Computed values

the gas-phase dissociative electron attachment e⁻ + AlH2(OEt) → AlH2 + OEt⁻ was studied in ωB97M-V//ωB97X-D3(BJ) (remark: not checked against measurements), where its 0 K thermochemical threshold energy equals 3.40 eV. the gas-phase dissociation CuEt → Cu + C2H5 was studied in B2GP-PLYP-D3(BJ)//ωB97X-D3(BJ) (remark: not checked against measurements), where its bond dissociation energy D_0 equals 2.19 eV. Within GGA-PBEsol, α-NbPd₃ (remark: not checked against measurements) is found to have a squared Drude plasma frequency (ħω_p)² along a of 23.1 eV² and a c-axis Drude plasma energy squared of 13.6 eV². fcc Cu Σ9 (221)[11̄0] symmetrical tilt grain boundary with O impurity (solute coverage of one atom per 0.77 nm²) was studied in r²SCAN (remark: only its sign was checked against measurements), where its Rice-Wang change in work of separation per solute atom, solute left in its as-cleaved position (negative if embrittling) equals -0.92 eV and its segregation-induced change in ideal work of fracture per unit area, solute staying at its as-cleaved site equals -0.19 J m-2. Within rev-vdW-DF2, IrSi(011) (Si termination, axes b < a < c) with an OH adlayer (surface cell area 1.57 nm²) (remark: the surface itself rearranges; at best metastable in rev-vdW-DF2) is found to have a work function at an adsorbate density of 12.7 nm⁻² of 4.74 eV and a mean net charge per adsorbate from Bader analysis, coverage 12.7 per nm² of -0.73 e. Y₃In₅ (Cmcm, orthorhombic) (DFT-r2SCAN optimised structure, b0 < a0 < c0) was studied in PBEsol + Boltzmann transport with a constant mean free path (remark: not checked against measurements), where its orbital MR (B ⊥ I, Bλ = 100 T nm, three-axis average) equals 4.1 %, its orbital MR (B ⊥ I, Bλ = 1000 T nm, three-axis average) equals 74 %, its three-axis-averaged longitudinal orbital magnetoresistance at Bλ = 100 T·nm equals 1.7 % and its three-axis-averaged longitudinal orbital magnetoresistance at Bλ = 1000 T·nm equals 20 %. Within ωB97X-D3(BJ), gaseous RuCl3(OH) (name: trichloro(hydroxo)ruthenium) is found to have a Hirshfeld charge on Ru of 0.58 e, a minimum Hirshfeld charge on a single Cl atom of -0.20 e, a maximum Hirshfeld partial charge among the Cl atoms of -0.14 e and a Hirshfeld charge on the OH ligand of -0.10 e. Within HSE06 ΔSCF on r2SCAN geometries, an O atom (of a hydroxyl; neighbours Zn at 2.10 Å (which has 4 O), In at 2.18 Å (6 O), In at 2.35 Å (5 O); H at 0.996 Å; 1.0 Å from the defect) at interstitial H (charge +1; as a hydroxyl; nearest metals Zn at 2.2 Å, Zn at 2.5 Å, In at 2.6 Å, In at 2.8 Å and In at 2.8 Å) in amorphous In-Ga-Zn oxide (In:Ga:Zn = 1:1:2) (remark: a learned potential made the glass; without the cell's charged background, about 0.2 eV higher per unit of positive charge) is found to have an O 1s core-level shift (CLS) from the mean O binding energy in the pristine film of 1.27 eV. (2,4-dimethylpentadienyl)(ethylcyclopentadienyl)ruthenium adsorbed on amorphous HfO2 with 6.7 OH per nm² (adsorbed without dissociation, 0.84/nm²) was studied in ωB97M-V//r2SCAN+rVV10 (remark: not checked against measurements; one small patch, and a learned potential made the glass), where its binding energy to the surface (negative if bound) equals -1.55 eV. gaseous RhCp(NH3) (name: ammine(cyclopentadienyl)rhodium) was studied in r2SCAN-D4//ωB97X-D3(BJ) (remark: not checked against measurements; the ion is at best metastable; a dipole-bound anion wouldn't show in this basis), where its AEA with rearrangement upon electron attachment equals 0.14 eV. Within r²SCAN, a free-standing 0.75 nm thick (110) film of CoSi2 (Fm-3m) (4 atomic layers, with 5 H atoms/nm² adsorbed in an ordered layer on the top face, 300 K, current along [001]) (remark: not checked against measurements) is found to have a width-normalized ballistic conductance of 4.75 G₀/nm, a ballistic conductance normalised to cross-sectional area of 0.490 ×10¹⁵ S/m², a ballistic conductance per area normalized to the bulk value of 0.619, a conductivity ratio σ/σ_bulk assuming equal, constant relaxation times of 0.247 and a ballistic conductance normalised by that of the bare film for the same transport direction of 0.743. Within r2SCAN+rVV10, Br-covered Pt(111) at a coverage of 5.0 Br atoms/nm², starting from the clean surface (0.80 nm² surface cell) (remark: from a provisional projection; r2SCAN+rVV10's magnetism here may be an artefact) is found to have a mean ICOHP of the intact Pt–Pt back bonds before modification, for surface Pt bonded to 1 Br of the added atoms of -1.08 eV and an average back-bond ICOHP to Pt after surface modification (unbroken bonds, surface Pt with 1 added Br) of -1.02 eV. Within harmonic transition-state theory on RPBE//rev-vdW-DF2, SiHCH₃(a) → CH₃(a) + SiH(a), NiSi(111), Ni/Si termination is found to have a log10(kf/s⁻¹) at 200 °C of 0.3, a log10(kf/s⁻¹) at 300 °C of 2.4, a log10(kf/s⁻¹) at 400 °C of 3.9 and a log10 of the reverse reaction rate per site in s⁻¹ at unit coverages and 300 °C of -4.9. tetragonal (P42/nmc) ZrO2 with Nd on 12.5% of the cation sites and compensating vacancies on 3.12% of the O sites (stress-free, one quasi-random Zr28Nd4O62 cell) was studied in LDA (remark: not checked against measurements), where its smallest pseudocubic lattice constant equals 5.092 Å, its second-longest pseudocubic lattice parameter equals 5.096 Å and its pseudocubic long-axis length equals 5.116 Å. Within r2SCAN-D4/SMD//B3LYP-D4 with 12 explicit outer waters, the substitution of C₃H₆NO₂⁻ for H₂O in aqueous [Al(H₂O)₆]³⁺ to form [Al(C₃H₇NO₂)(OH)(H₂O)₄]²⁺ (ligand, in any protonation state: β-alaninate) (remark: the same calculation in ωB97M-V/SMD missed its lab check; the method's mean absolute error on like measurements is 1.9 log units) is found to have a log K for binding at 25 °C of 5.4. Within HSE06 on r2SCAN+rVV10 geometries, Ti-site-substituted TiO₂ of α-PbO₂ type containing 1 Ce per 8-formula-unit cell (C2 crystal, free of mechanical stress) (remark: not checked against measurements; the α-PbO2-type cell is partly reconstructed; the α-PbO2-type cell's phonons weren't tested) is found to have a computed energy band gap of 3.8 eV. Within optB86b-vdW on r2SCAN geometries, Mo migration by the vacancy mechanism in NbC (Fm-3m) (on Nb's site, paired with a vacancy of Nb) (remark: the same calculation in r2SCAN missed its lab check) is found to have an extrinsic diffusion activation energy (fixed vacancy concentration) of 4.60 eV. A Zn atom (bonded to 4 O; 3.36 Å from the defect) at an O vacancy holding one H (charge -1; as H on metal; the missing O was bonded to 2 In and 1 Ga; nearest metals Zn at 1.7 Å, In at 2.0 Å, In at 2.5 Å, Zn at 3.0 Å and Ga at 3.5 Å) in amorphous InGaZnO4 (cooled at 270 K/ps) was studied in HSE06 on r2SCAN geometries (remark: such values missed their lab check; a learned potential made the glass; it may ionize in a larger cell; metals trap two of the electrons, and in HSE06 such forms are almost never as stable as charge +1), where its C_Q (e²qQ/h) of ⁶⁷Zn equals 24.9 MHz. Within LC-ωPBE-D3(BJ)/SMD//B3LYP-D4, aqueous-phase Si–O bond scission in the SiO₂ cluster model Si(OSiH₃)F₂-OSiH₃ by HF in the presence of HCl (with 3 extra water molecules treated explicitly, 1 mol L⁻¹ preassembled etchant, via an associative pathway) (remark: this method missed its lab check; the change with temperature is unreliable) is found to have a decadic logarithm of the Eyring–Polanyi rate per bond in s⁻¹ at 80 °C with the pre-formed etchant complex at 1 mol dm⁻³ of 3.5. Within HSE, a cobalt interstitial defect (Coᵢ) in alpha-AlF₃ (R3̄c, rhombohedral) (remark: a lower state may be missing; less sure for a partly filled d or f shell; a charge may not be stable; the host's gap may be too narrow; this method missed its lab check) is found to have a (2-/-) double acceptor level above the valence band of 10.42 eV and a (2-/-) double acceptor level below the conduction band of 0.11 eV. Within r²SCAN, a Ga atom (bonded to 4 O; 3.80 Å from the defect) at an O vacancy (charge 0; the missing O was bonded to 2 In, 1 Ga and 1 Zn; nearest metals Zn at 1.5 Å, In at 1.9 Å, Ga at 2.5 Å, In at 2.6 Å and Zn at 3.1 Å) in amorphous InGaZnO_x (In/Ga/Zn molar ratio 2/1/2) (remark: not checked against measurements; a learned potential made the glass; with the core hole its sign may differ) is found to have a Ga 1s BE shift (initial state only) vs. mean Ga BE of the defect-free film of -0.12 eV and an initial-state Ga 1s core-level binding energy shift relative to the same atom in the defect-free structure of -0.10 eV. Within RPBE-D3//r2SCAN+rVV10, CN adsorbed on α-cristobalite SiO2(101) with 4.9 single silanols per nm² (coverage 0.61 per nm², reacted: CHNO (with OH from the surface, on Si)) (remark: the same calculation in r2SCAN+rVV10 missed its lab check; other products may be lower) is found to have a ΔE_ads, reactive, from the gas phase (exothermic < 0) of -1.45 eV. Within PBE0-D3(BJ)//ωB97X-D3(BJ), the gas-phase dissociative ionization e⁻ + BCl2(NEt2) → BCl(NEt2)⁺ + Cl + 2 e⁻ (remark: not checked against measurements) is found to have a 0 K thermochemical threshold energy of 11.26 eV. Mg on Ga's site with added H near the interface of amorphous Al2O3 on amorphous InGa3Zn2O8 (2.3 Å into the amorphous InGa3Zn2O8 from interface 1) was studied in HSE (remark: one site in one model; not checked against measurements), where its energy of reaction for passivation, atoms referenced to H₂ molecules, Fermi energy at midgap of a-InGa₃Zn₂O₈ (negative = exothermic) equals -2.34 eV.